Computed values

Calculations on kesterite Cu₂ZnSnSe₄ (space group I4̄) with HSE yield a computed minimum direct band gap of 0.88 eV, a computed band gap with SOC of 0.81 eV, a theoretical density of 5.54 g/cm³ and an energy relative to competing phases of -13 meV per atom. When Cu2ZnSnSe4 (I-4) is measured, the band gap is 1.04 eV and the density is 5.657 g/cm³ (tetragonal, single crystal, grown by chemical transport, X-ray density).

Calculations on NbZnAl₂ (space group I4̄m2) with r²SCAN yield a formation energy per atom of -0.31 eV per atom.

With r²SCAN, we obtain for CuSc₃SiS₇ (space group R3̄) a formation energy per atom of -1.51 eV per atom.

Calculations on Cs₃CoFeWN₄ (space group P1) with r²SCAN yield a magnetic moment per atom of 0.00 Bohr magnetons per atom.